{"compound": "gallium nitride", "system": "N–P defect pair (N_{i}–P_{N}), charge 0, spin 1/2, about Cs symmetry, nucleus: Ga with 4 N at 1.90 to 1.94 Å and 1 P at 2.67 Å, 2.67 Å from the atom with the most spin, mean of 2 alike", "method": "DD-PBE0 on HSE06 geometries", "CQ(⁶⁹Ga) [MHz]": 34.4, "Voronoi atomic spin population ρ [electrons]": 0.011}